Simulation summary

[PBEsol] MoWSe2STe, isolated sheet: mixing enthalpy ΔH_mix with respect to WMoS3Te and WMoSe3Te in the same 2D structure = 7.275 meV atom⁻¹